DFT results

* Ac2SeSBr2 (P-4m2): PBEsol+SOC formation enthalpy -2.14 eV/atom
* AgLaSi (I4_1md, no. 109): optB88-vdW (remark: doubtful: it includes the strain energy of another functional's geometry) formation enthalpy -0.49 eV/atom
* PtSeSr2 (R-3m, no. 166): PBEsol (remark: doubtful: two programs disagree under PBEsol) formation enthalpy -1.25 eV/atom
* KSe4TeTl (Cm, no. 8): MACE-MPA-0 (machine-learned potential) formation enthalpy -0.42 eV/atom
* CdGe2MgP4 (I-4, no. 82): LDA formation enthalpy -0.21 eV/atom
* AlCu2O4Sc (R-3m, no. 166), SL with (m, n) = (2, 2): PBEsol formation enthalpy -2.23 eV/atom
* CuIrMoW (Pmmm, no. 47): r2SCAN+rVV10 formation enthalpy 0.08 eV/atom
* Cd3HgSTe3 (R3m, no. 160): TM formation enthalpy -0.30 eV/atom
* La2O2S3Sr2 (C2/m, no. 12): MACE-MPA-0 (machine-learned potential) formation enthalpy -2.61 eV/atom
* GaInSb2 (Pmc2_1, no. 26): PET-MAD-S 1.6 (machine-learned potential) formation enthalpy -0.21 eV/atom
* LaNO2Sc2 (P-3m1, no. 164): PBEsol formation enthalpy -2.73 eV/atom
* C2InNb4O (P-6m2, no. 187): LDA (remark: doubtful: it includes the strain energy of another functional's geometry) formation enthalpy -0.95 eV/atom
* ScZr2N (Cmmm): r2SCAN+SOC formation enthalpy -1.01 eV/atom
* Hg4S3Te (R3m, no. 160): PET-OMAD-S (machine-learned potential) formation enthalpy -0.15 eV/atom
* Cu2Ge4TiV (P4mm, no. 99): PBEsol formation enthalpy -0.30 eV/atom
* RbInS2 (I-4m2): r2SCAN formation enthalpy -1.14 eV/atom
* Cu3S2Te2V (Cmm2, no. 35): MS-PBEl (remark: doubtful: it includes the strain energy of another functional's geometry) formation enthalpy -0.39 eV/atom
* CrIr5 (Cmmm, no. 65): PBEsol formation enthalpy -0.14 eV/atom
* Zr3PdCu2Al3 (P-62m): r2SCAN formation enthalpy -0.62 eV/atom
* Cd2Pb2SSe3 (R3m, no. 160): LAK (remark: doubtful: it includes the strain energy of another functional's geometry) formation enthalpy -0.67 eV/atom
* CaPb2S3SrTe (Pm, no. 6): LDA (remark: doubtful: it includes the strain energy of another functional's geometry) formation enthalpy -1.27 eV/atom
* Ca2FeN2 (C2/m, no. 12): HSE06 (remark: not the ground state; doubtful) formation enthalpy -0.68 eV/atom
* MoSi6Zr2 (C222, no. 21): PBEsol+SOC (remark: doubtful: it includes the strain energy of another functional's geometry) formation enthalpy -0.60 eV/atom
* O3Sn2Zn (P2_1/m, no. 11): HSE06 formation enthalpy -1.15 eV/atom
* Mg7Zn (P-6m2, no. 187): PET-MAD-S 1.6 (machine-learned potential) formation enthalpy 0.00 eV/atom
* H2NaPtRb (R3m, no. 160): LDA formation enthalpy -0.25 eV/atom
* BaCa3Cl4Si2Sr2 (C2, no. 5): r2SCAN formation enthalpy -1.61 eV/atom
* InN2Y (I4_1/amd, no. 141): PBEsol formation enthalpy -0.87 eV/atom
* AlPd2Y (R-3m, no. 166): optB88-vdW formation enthalpy -0.95 eV/atom
* Cu6NiRh (P4/mmm, no. 123): MS2 (remark: doubtful: it includes the strain energy of another functional's geometry) formation enthalpy 0.06 eV/atom
* Al5TiY4 (P4/mmm, no. 123): LDA (remark: doubtful: it includes the strain energy of another functional's geometry) formation enthalpy -0.40 eV/atom
* chalcopyrite magnesium germanium diphosphide: PBEsol formation enthalpy -0.30 eV/atom